Calculated properties

a free-standing (110) film of 8 cation layers cut from polar orthorhombic (Pca21) HfO2, polar axis c, with 1 × (O replaced by 2 Cl) on each face per 36 Å² cell by one-shot HSE06 on r2SCAN+rVV10 orbitals and geometries (remark: not checked against measurements) → surface energy (mean of both faces, relative to the crystal and free HCl and H2O at 0 K) 0.54 J/m², energy relative to the bulk monoclinic (P21/c) phase and free HCl and H2O at 0 K 226.1 meV per cation, energy of the crystal that it was cut from relative to the bulk monoclinic (P21/c) phase 71.9 meV per cation, energy change from the bare film (per O replaced by 2 Cl, taking up HCl and giving off H2O, negative if favorable) -2.574 eV, change in ionisation energy from the bare film (from the bulk band edge, mean of both faces) 2.65 eV